Calculated properties

| formula | case | theory | remark | result |
|---|---|---|---|---|
| Si2N2O | recoiling O atom, sinoite structure, axes c < b < a, bonded to 2 Si, 200-atom cell at 0 K, kicked about 3° off the line of one of its bonds, away from that neighbour, 29° from pointing at a bonded neighbour, 99° from the c axis, on a line that passes 0.5 Å from the N atom 2.7 Å ahead | r2SCAN molecular dynamics | not checked against measurements | stored energy of the relaxed damage for a recoil energy of 20.6 eV 8.46 eV |
| Si3N4 | lattice N atom given an initial recoil energy, β-phase Si3N4, 20.6 eV primary knock-on atom from a site off the C_3 axes, 3-fold coordinated by Si, 182-atom simulation cell at 0 K, launched roughly 3° off [10-10], 74° from head-on with a bonded neighbour, aimed to miss the N atom 4.2 Å ahead by 0.2 Å, one run | RPBE on r2SCAN geometries | not checked against measurements | stored defect energy after relaxation 9.55 eV |